At the rev-vdW-DF2 level, a 2D form of cadmium dibromide (bilayer, 180° twist, Br on top of Cd) shows a calculated smallest direct gap of 2.916 eV.